DFT results

a calculation of effective masses (r2SCAN on HSE06's structure, without spin-orbit coupling) gives Li2CaSiO4 (I-42m, tetragonal) an energy separation between the highest and second-highest valence bands at the VBM k-point of 0.25 eV.
r2SCAN gives the neutral V(N) defect in Zr3MoN6 (Cmc21, orthorhombic) a change in net magnetic moment per vacancy of 1 μ_B.
r2SCAN predicts that CuNbS2 (P63mc, hexagonal) has a ΔH_f of -0.98 eV per atom.
r2SCAN predicts that Sc8As3Se4 (C2/m, monoclinic) has an elongation ratio of the Wulff shape of 1.04, a flatness of the equilibrium crystal shape of 1.033, an average surface energy of the equilibrium crystal shape of 0.65 J m-2, a formation energy of a 5 nm nanoparticle of -1.483 eV per atom and a sphericity of the Wulff shape of 0.81.
r2SCAN gives MgPtZn (Cmcm, orthorhombic) a net spin moment of 0.00 Bohr magnetons per atom.
r2SCAN+rVV10 predicts that the TaS(21-30) surface (P63/mmc, hexagonal) has an E_vac − E_F of 4.50 eV.
r2SCAN predicts that Sc5Si2Sb2 (Cmce, orthorhombic) has an average surface energy of the equilibrium crystal shape of 1.00 J m-2, a percentage of total facet area from the dominant form in the equilibrium morphology of 41 %, a flatness of the equilibrium crystal shape of 1.479, an elongation ratio of the Wulff shape of 1.02, a sphericity of the Wulff shape of 0.88 and a formation energy of a 5 nm nanoparticle of -0.798 eV per atom.
r2SCAN+rVV10 gives Sc2TiO5 (Cmcm, orthorhombic) a shear modulus G of 69 GPa and an elastic modulus of 184 GPa.